First-principles data

Task: estimate the RPBE//rev-vdW-DF2 result for the reaction Rh(C2H4)2(Cp)* → Rh(C2H4)2* + (Cp)* on Rh(211) precovered with 1.7 (Cp) per nm² (cell cross-section 1.78 nm^2) (remark: the layer rearranges into a higher form than its reference, and a lower one may exist; an adsorbate's ring lies on the surface, and has nearly left its metal; an adsorbed state may be short-lived; the saddle has no imaginary mode on a rigid slab; the search may have missed a lower arrangement of the layer; the saddle is mainly another motion than the bond's breaking; the reactant is unbound in this method, so this means little; the top lies below the separated reactants or products).
Answer: activation barrier from the adsorbed reactant -0.18 eV

Task: estimate the rev-vdW-DF2 result for the reaction Ru(PhEt)(chd)* → Ru(cyclo[C(CH2CH2)CHCHCHCHCH])(chd)* + H* on Ru(10-15) precovered with 5.9 O per nm² (1.69 nm² cell, PhEt: ethylbenzene, chd: 1,3-cyclohexadiene) (remark: this method missed its lab check on clean surfaces' barriers; a bond is so stretched that an adsorbate may be little more than its pieces; the layer rearranges into a higher form than its reference, and a lower one may exist; the search may have missed a lower arrangement of the layer).
Answer: activation barrier from the adsorbed reactant 0.63 eV

Task: estimate the rev-vdW-DF2 result for the reaction Al(CH3CH(CH2)CH3)2(acac)* → Al(CH3CH(CH2)CH3)2* + acac* on Al-terminated NiAl(100) (acac: acetylacetonate) (remark: this method missed its lab check; only an estimate, as no saddle converged).
Answer: activation barrier from the adsorbed reactant 1.05 eV and energy of the transition state relative to the gas-phase reactant -2.38 eV

Task: estimate the optB88-vdW//rev-vdW-DF2 result for the MoO2Cl2* → MoOCl2* + O* step on Si-terminated t-MoSi2(112) at a CH3 precoverage of 6.5 nm⁻² (cell cross-section 1.24 nm^2) (remark: the same calculation in rev-vdW-DF2 missed its lab check on clean surfaces' barriers; the surface itself rearranges; the layer rearranges into a higher form than its reference, and a lower one may exist; it may split as it lands; the layer has a lower arrangement that the search missed; may include a further rebuilding of the surface).
Answer: activation barrier from the adsorbed reactant 0.56 eV

Task: estimate the RPBE//rev-vdW-DF2 result for the reaction CoCp(CO)2* → CoCp(CO)* + CO* on Si-terminated CoSi2(111) precovered with 2.7 N(CH3)2 per nm² (cell cross-section 1.49 nm^2) (remark: the reactant is unbound in this method, so this means little).
Answer: activation barrier from the adsorbed reactant 0.37 eV

Task: estimate the optB88-vdW//rev-vdW-DF2 result for the reaction CH3CH(CH3)OH* → CH3CH(CH2)OH* + H* on Ir(111) precovered with 7.8 Cl per nm² (1.03 nm² cell) (remark: the same calculation in rev-vdW-DF2 missed its lab check on clean surfaces' barriers; the layer rearranges into a higher form than its reference, and a lower one may exist; the search may have missed a lower arrangement of the layer).
Answer: activation barrier from the adsorbed reactant 1.14 eV, energy of the transition state relative to the gas-phase reactant 0.48 eV and energy of the transition state less that on the clean surface, both relative to the gas 0.62 eV

Task: estimate the optB88-vdW//rev-vdW-DF2 result for the reaction MoO(acac)2* → MoO(acac)* + acac* on Mo(111) (acac: acetylacetonate) (remark: the same calculation in rev-vdW-DF2 missed its lab check; the saddle has no imaginary mode on a rigid slab; the barrier may be far too high, as the path may not begin at the reactant's lowest pose; DFT didn't follow the whole path).
Answer: activation barrier from the adsorbed reactant 0.34 eV

Task: estimate the RPBE//rev-vdW-DF2 result for the reaction Al(N(CH3)2)3* → Al(N(CH3)2)2* + N(CH3)2* on Al-terminated RuAl(100) precovered with 1.9 dmbd per nm² (1.61 nm² cell, dmbd: 2,3-dimethylbutadiene) (remark: the layer rearranges into a higher form than its reference, and a lower one may exist; the reactant is unbound in this method, so this means little).
Answer: activation barrier from the adsorbed reactant 3.22 eV